HfHg (Pm3̄m) by r²SCAN -> volume per atom 21 Å^3/atom
BeCa₂PdPt₂ (P4₃2₁2) by r²SCAN -> volume per atom 17 Å^3/atom
Ni4FeO5 (C2/m) by r²SCAN+U -> volume per atom 9 Å^3/atom
Sc₃Tl (Pm3̄m) by r²SCAN -> volume per atom 23 Å^3/atom